Within PBE+D3(BJ), ordered Ge0.5Si0.5O2 (space group No. 4) is found to have a calculated energy band gap of 4.38 eV.
A neutral Ba antisite on the Sr site (Ba_Sr) in ordered Ba0.5Sr0.5FI (space group No. 74) (cell size N_atoms = 24) was studied in LDA, where its calculated widest band gap in the vicinity of the Fermi level equals 3.993 eV and its calculated E_LUMO − E_HOMO equals 3.993 eV.
A neutral missing Mg atom (v_Mg) in wurtzite magnesium telluride (36-atom cell, Mg-rich growth conditions) was studied in MACE-MPA-0 (machine-learned potential), where its formation enthalpy equals 2.11 eV.
Within LDA, a neutral missing N atom (v_N) (next to 2 Ge and 1 Si) in ordered Ge1.5Si1.5N4 (space group No. 174) (cell size N_atoms = 28) (remark: doubtful) is found to have a total spin moment ms of the cell of 0.333 μ_B and a highest spin magnetic moment among all atomic sites of 0.096 μ_B.
Cd substituting for In in InGaTe2 (space group R-3m) (1 in 7) was studied in r²SCAN, where its lattice parameter a equals 4.296 Å, its lattice parameter c equals 20.77 Å, its average distance from the dopant site to its 6 nearest neighbors equals 3.038 Å and its relative variation of the volume per atom equals -0.611 %.
a (11-20)-oriented ordered Mg0.5Zn0.5O surface (space group No. 156) (6.6 Å thin film) was studied in LDA (remark: doubtful: it includes the strain energy of another functional's geometry), where its surface energy per unit area equals 1.36 J/m².
Within PBE, Hg replacing Cd (Hg_Cd) in ordered Mg0.5Cd0.5 (space group No. 51) (1 out of 16) is found to have an average distance from the dopant site to its 12 nearest neighbors of 3.128 Å and a relative variation of the volume per atom of -0.049 %.
The (100) surface of Zn2CdS3 (space group Cmc21) (11.9 Å film) was studied in PBE, where its surface energy per unit area equals 0.34 J/m².
InGa3Al2P6 (space group R3) was studied in HSE06, where its calculated widest band gap in the vicinity of the Fermi level equals 2.250 eV and its calculated E_LUMO − E_HOMO equals 2.250 eV.
ordered Mg0.75Zn0.25O (space group No. 221) was studied in SevenNet-0 (machine-learned potential), where its energy of mixing ΔE_mix (reference states: MgO and ZnO, both in space group Fm-3m) equals -7.189 meV/atom.
Within PW91, a (001)-oriented surface of sanmartinite (zinc tungstate) (7.5 Å thin film) is found to have an ionization potential (IP) of 7.38 eV.
Within r²SCAN, ordered MgSi0.5Ge0.5P2 (space group No. 82) is found to have a ΔEf of -0.46 eV/atom.
ordered Hf0.5Zr0.5Ge0.5Si0.5O4 (space group No. 82) was studied in PW91 (remark: doubtful), where its hole effective mass (harmonic mean over directions) equals 1.566 mₑ.
Te replacing I (Te_I) in Na3Cl2I (space group No. 164) (1 out of 4) was studied in PBEsol (remark: doubtful: the moment doesn't fit the electron count, so bands are partly filled on this k-mesh), where its total spin moment ms of the cell equals 0.778 μ_B and its highest spin magnetic moment among all atomic sites equals 0.351 μ_B.
a (010)-oriented ordered YSc0.5In0.5N2 surface (space group No. 12) (8.4 Å thin film) was studied in SevenNet-l3i5 (machine-learned potential), where its surface energy per unit area equals 1.92 J/m².
Within LAK, ordered In0.5Ga1.5AlAs2N (space group No. 8) is found to have a calculated energy band gap of 0.00 eV.